We ran binary-encounter-Bethe (BEB) theory on Hartree-Fock orbitals with an ωB97M-V threshold on gaseous GaMe(NMe2)2 (name: bis(dimethylamido)(methyl)gallium) (remark: not checked against measurements) and found that its total electron ionization (EI) cross-section maximum is 21.4 Å² and its electron impact energy at maximum σ$_{ion}$ is 76 eV.
When gaseous ZnEt(vinyl) (name: ethyl(vinyl)zinc) is calculated with binary-encounter-Bethe (BEB) theory on Hartree-Fock orbitals with an ωB97M-V threshold (remark: not checked against measurements), the total electron ionization (EI) cross-section maximum is 13.4 Å² and the electron impact energy at maximum σ$_{ion}$ is 74 eV.
When gaseous Mo(NtBu)Br (name: bromo(tert-butylimido)molybdenum) is calculated with binary-encounter-Bethe (BEB) theory on Hartree-Fock orbitals with an ωB97M-V threshold (remark: not checked against measurements; Hartree-Fock's electronic state may differ from DFT's), the total electron ionization (EI) cross-section maximum is 20.6 Å² and the electron impact energy at maximum σ$_{ion}$ is 72 eV.
We ran binary-encounter-Bethe (BEB) theory on Hartree-Fock orbitals with an ωB97M-V threshold on gaseous SnCl(NH2)2 (name: diamidochlorotin) (remark: not checked against measurements) and found that its total electron ionization (EI) cross-section maximum is 11.9 Å² and its electron impact energy at maximum σ$_{ion}$ is 70 eV.
When gaseous BF2(OH2) (name: aquadifluoroboron) is calculated with binary-encounter-Bethe (BEB) theory on Hartree-Fock orbitals with an ωB97M-V threshold (remark: not checked against measurements), the total electron ionization (EI) cross-section maximum is 5.83 Å² and the electron impact energy at maximum σ$_{ion}$ is 104 eV.
When gaseous MoH2 (name: molybdenum dihydride) is calculated with binary-encounter-Bethe (BEB) theory on Hartree-Fock orbitals with an ωB97M-V threshold (remark: not checked against measurements; Hartree-Fock's electronic state may differ from DFT's), the total electron ionization (EI) cross-section maximum is 6.77 Å² and the electron impact energy at maximum σ$_{ion}$ is 62 eV.
We ran binary-encounter-Bethe (BEB) theory on Hartree-Fock orbitals with an ωB97M-V threshold on gaseous IrCp(chd) (name: (1,3-cyclohexadiene)(cyclopentadienyl)iridium) (remark: not checked against measurements; Hartree-Fock's electronic state may differ from DFT's) and found that its total electron ionization (EI) cross-section maximum is 31.0 Å² and its electron impact energy at maximum σ$_{ion}$ is 74 eV.
We ran binary-encounter-Bethe (BEB) theory on Hartree-Fock orbitals with an ωB97M-V threshold on gaseous GaMe3(NHMe2) (name: (dimethylamine)trimethylgallium) (remark: not checked against measurements) and found that its total electron ionization (EI) cross-section maximum is 20.4 Å² and its electron impact energy at maximum σ$_{ion}$ is 74 eV.
We ran binary-encounter-Bethe (BEB) theory on Hartree-Fock orbitals with an ωB97M-V threshold on gaseous Mo(NtBu)2(NH2)2 (name: diamidobis(tert-butylimido)molybdenum) (remark: not checked against measurements; Hartree-Fock's electronic state may differ from DFT's) and found that its total electron ionization (EI) cross-section maximum is 34.3 Å² and its electron impact energy at maximum σ$_{ion}$ is 77 eV.
When gaseous Te(iPr)2 (name: diisopropyltellurium) is calculated with binary-encounter-Bethe (BEB) theory on Hartree-Fock orbitals with an ωB97M-V threshold (remark: not checked against measurements), the total electron ionization (EI) cross-section maximum is 21.6 Å² and the electron impact energy at maximum σ$_{ion}$ is 68 eV.
We ran binary-encounter-Bethe (BEB) theory on Hartree-Fock orbitals with an ωB97M-V threshold on gaseous WH5 (name: tungsten pentahydride) (remark: not checked against measurements; Hartree-Fock's electronic state may differ from DFT's) and found that its total electron ionization (EI) cross-section maximum is 7.60 Å² and its electron impact energy at maximum σ$_{ion}$ is 65 eV.
When gaseous BCl2(NHMe) (name: dichloro(methylamino)borane) is calculated with binary-encounter-Bethe (BEB) theory on Hartree-Fock orbitals with an ωB97M-V threshold (remark: not checked against measurements), the total electron ionization (EI) cross-section maximum is 12.5 Å² and the electron impact energy at maximum σ$_{ion}$ is 74 eV.